Calculated properties

Formula & Space group & System & Theory & DOS within ~0.2 eV of EF [states/eV per atom] \\
\hline
MoSiC2 & R3m, no. 160 & (11-20)-oriented surface, thickness t = 9.3 Å & RPBE & 0.465 \\